MACE-MPA-0 (machine-learned potential) run on monoclinic Sc3PTe2 [C2/c, no. 15] finished: formation energy = -1.29 eV per atom
WC run on tetragonal Al2CdO4 [P-42m, no. 111] finished: formation energy = -2.34 eV per atom [measured: Al2CdO4 (phase not stated): formation enthalpy -458.8 kcal/mol (298 K)]
r²SCAN+D4 run on orthorhombic ZnHgCsSe2 [Cmme, no. 67] finished: formation energy = -0.70 eV per atom
r²SCAN run on trigonal Zn3SiGe2C3S3 [P31c, no. 159] finished: formation energy = -0.14 eV per atom